Task: estimate the DFT-r2SCAN result for La4N2S3 (Pnnm, #58).
Answer: electronic permittivity 6.32, ionic permittivity 13.0, refractive index 2.51, birefringence 0.056, reflectance below the gap 0.186 and electronic polarisability 32.8 Å³ per formula unit

Task: estimate the r2SCAN+U+rVV10 and HSE06 result for CsVBr3 (P63/mmc, #194).
Answer: electronic permittivity 3.30, ionic permittivity 2.69, refractive index 1.82, birefringence 0.090, reflectance below the gap 0.084 and electronic polarisability 16.0 Å³ per formula unit